DFT results

PBEsol on r2SCAN+rVV10 geometries gives the 8-formula-unit BaZrO3 perovskite supercell with 1 In substituted for Zr and 1 F for O (lowest arrangement found, stress-free, space group Pm, pseudocubic axes a ≤ b ≤ c) (remark: not checked against measurements; its symmetry isn't settled) an average fluorine Born charge along a of -1.34 e, a mean Born charge of fluorine in the b direction of -1.36 e and an average dynamical effective charge of fluorine in the c direction of -2.40 e.